Within r2SCAN, delafossite copper(I) aluminate in No. 166 is found to have an αV/3 at room temperature (r2SCAN, full QHA) of 6.6 ppm/°C, a percentage of the positive CTE contribution offset by negative-Grüneisen modes at room temperature (r2SCAN) of 0.00 % and a r2SCAN lattice thermal conductivity to linear CTE ratio κL/α at room temperature of 9.51 MW/m. Measurements on it find a linear thermal expansion coefficient of 11 10⁻⁶/K (delafossite, along a).